DFT results

At the DFT-r2SCAN level, hexagonal O4TiW in P-6m2, no. 187 (remark: doubtful: it includes the strain energy of another functional's geometry) shows a formation energy of -2.4 eV per atom.
At the PBE+D3(BJ) level, HfZrS4 in P-3m1 (-2.4% uniaxial strain along [1-100]) shows an electron effective mass of 0.49 electron masses.
At the PBE+U level, CuInF4 in Cmmm shows a largest spin moment on one atom of 0.132 μB.
According to DFT-PBE, cubic CoFeO6Pb2 in Fm-3m, no. 225 (at 12 GPa) has a magnetic moment of 0.4 μB per atom.
According to DFT-r2SCAN, tetragonal GdP2Pd2 in I4/mmm, no. 139 has a volume of 17 Å³ per atom.
According to PET-OMAD-S (machine-learned potential), tetragonal Ag3Br2Cl2Li in P4mm, no. 99 (+1% uniaxial strain along [100]) has an energy relative to the unstrained cell of 0.187 meV/atom and a uniaxial stress, positive in tension of 0.275 GPa.
According to DFT-PBE, cubic ordered Si0.625Ge0.375 in P-43m, no. 215 has a lattice constant a of 5.565 Å, a density of 3.451 g/cm³, a mean distance to the nearest neighbour of 2.396 Å, a shortest distance from Ge to its first shell of neighbours of 2.420 Å and a longest distance from Ge to its first shell of neighbours of 2.420 Å.
At the DFT-r2SCAN level, cubic FePd in Pm-3m, no. 221 (remark: not the ground state) shows a formation energy of 0.0 eV per atom.
At the DFT-r2SCAN level, Cu2SiP2 in Pmmm shows a volume of 15 Å³ per atom.
According to LDA (VWN), hexagonal B2NSb in P-6m2, no. 187 has a calculated band gap of 0.0 eV.
According to DFT-PBE, Li2Zn2GaSb in Pm (-3.6% biaxial strain in the (001) plane) has a volume of 18 Å³ per atom.
At the DFT-PBEsol level, Hf2SnSiO8 in I-4m2 (+3% biaxial strain in the (001) plane) shows an electron effective mass of 0.52 electron masses.